Fm-3m HfO2(111) on monolayer MoTe2
functional: r2SCAN+rVV10
remark: an idealized interface; this method failed its lab check
frozen-ion inverse interfacial capacitance: 5.9 m²/F
clamped-ion EOT penalty: 2.0 Å

crystalline NbRu/zirconia, with 7 interfacial O atoms per nm²
functional: r2SCAN meta-GGA
remark: a learned potential made the glass; this method failed its lab check
eWF: 4.316 eV